First-principles data

Zn₂SeS (space group P4̄m2, no. 115); WC; computed E_gap: 1.65 eV
SbAlSe₃ (space group R3m, no. 160); rVV10; softest optical mode frequency at q = 0 (negative if unstable): 50.41 cm⁻¹
Ti2TaGe3 (space group P2/m); PBEsol; near-Fermi-level density of states (DOS, window half-width ≈ 0.2 eV): 0.728 states/eV per atom; orientationally averaged unscreened plasma frequency: 5.158 eV; (ρλ)_avg over directions: 9.249 10⁻¹⁶ Ω m²
GeIBr₂ (space group C2/m, no. 12), at 8 GPa; RS-DDH; computed smallest direct gap: 3.108 eV
15R-silicon carbide, +1.6% biaxial strain in the (11-20) plane, other dimensions held; r²SCAN+D3(BJ); ΔE vs. the undeformed cell: 9.696 meV atom⁻¹; mean in-plane stress σ_∥ (positive = tensile): 9.195 GPa
CdNa₂GeTe₂Se₂ (space group C2, no. 5); PET-OMAD-S (machine-learned potential); bulk modulus B: 26 GPa
Co₃TiB (space group Pm3̄m, no. 221); rSCAN; mean atomic volume: 10.6 Å^3/atom
ZnMg₃O₄ (space group Cmmm, no. 65), +1% biaxial strain in the (001) plane; r2SCAN; maximum first-shell O–neighbour separation r_max: 2.155 angstrom; strain perpendicular to the (001) plane: -0.518 %
ZnMg₄S₄Se (space group R3m, no. 160); AM05; electron band mass: 0.20 m0
La₆P₂Se₃S (space group C2, no. 5); vdW-DF-C09; near-Fermi-level density of states (DOS, window half-width ≈ 0.4 eV): 0.471 states/eV per atom
Sc6As3TeSe2 (space group C2/m); PET-MAD-S 1.6 (machine-learned potential); bulk modulus B: 77 GPa
LiMgBN2 (space group I-4m2); PBEsol; ε(0): 5.6
Hg₂ZnPbS₄ (space group I4̄2m, no. 121); r2SCAN; electron band mass: 0.32 m0
Zn₃HgS₃Se (space group R3m, no. 160); PET-OMAD-S (machine-learned potential); formation energy per atom: -0.62 eV atom⁻¹
AlCuCo (space group P4/nmm, no. 129); r2SCAN; formation energy per atom: -0.25 eV atom⁻¹
VNbN₂ (space group Imm2, no. 44), +2.4% uniaxial strain along [001]; PBEsol; maximum first-shell Nb–neighbour separation r_max: 2.159 angstrom; average Poisson strain: -0.502 %